First-principles data

amorphous InGaZnO4, Ga atom (bonded to 5 O; 2.99 Å from the defect) at an O vacancy holding two H (charge 0; as two H on metals; the missing O was bonded to 2 In, 1 Ga and 1 Zn; nearest metals Ga at 2.1 Å, In at 2.2 Å, Zn at 2.3 Å, In at 2.5 Å and Zn at 3.2 Å) | r2SCAN meta-GGA (remark: such values missed their lab check; a learned potential made the glass) | quadrupole coupling C_Q of ⁷¹Ga: -17.2 MHz | field-gradient asymmetry η: 0.22
a-Ga2O3, Ga atom (bonded to 4 O; 2.58 Å from the defect) at interstitial H (charge -1; as a hydroxyl; nearest metals Ga at 2.3 Å, Ga at 2.5 Å, Ga at 2.6 Å, Ga at 2.9 Å and Ga at 3.2 Å) | LAK on r2SCAN geometries (remark: such values missed their lab check; a learned potential made the glass; metals trap two of the electrons, and in HSE06 such forms are almost never as stable as charge +1; includes a lasting rearrangement of the glass) | quadrupole coupling C_Q of ⁷¹Ga: 24.9 MHz